Computed values

amorphous Se-As-Te (19 at.% As and 17.8 at.% Te, balance Se) | a learned potential | density 4.514 g/cm³ | number density 31.29 atoms/nm³ | mean coordination 2.21
amorphous Ge-Te-Si (37 at.% Te and 14 at.% Si, balance Ge) | r²SCAN with HSE06's shift (remark: a learned potential made the glass) | refractive index at 1550 nm 4.340
amorphous (La$_{0.89}$Al$_{0.11}$)$_{2}$O$_{3}$ | r²SCAN with HSE06's shift (remark: a learned potential made the glass) | computed Tauc gap 5.02 eV | refractive index at 633 nm 2.056
amorphous indium silicon tungsten oxide (In$_{0.68}$Si$_{0.19}$W$_{0.13}$O$_{1.79}$) | r²SCAN+rVV10 (remark: a learned potential made the glass) | density 6.117 g/cm³ | Young's modulus 92.4 GPa | mean coordination of the cations 5.35 | mean bond length 2.045 Å | formation energy -2.11 eV/atom